Calculated properties

- thermal ALD of Ru on Ru(10-15) using Ru(chd)(CO)3 and N2H4, doses: 10 Pa for 2 s then 100 Pa for 10 s, with 5 s purges, chd: 1,3-cyclohexadiene: a mean-field microkinetic model on r2SCAN+rVV10//rev-vdW-DF2 (worse than guessing on published processes) (remark: this model missed its lab check; every site acts as a step edge in the model; the precursor already loosens a ligand as it lands; the model has no sink for the precursor's carbon, so any that stays limits growth; no growth of Ru, with solid C favoured; that may be false, as this functional puts deposition too far uphill) net Ru growth per cycle (100 °C) 0.016 atoms/nm², net Ru growth per cycle (200 °C) 0.11 atoms/nm²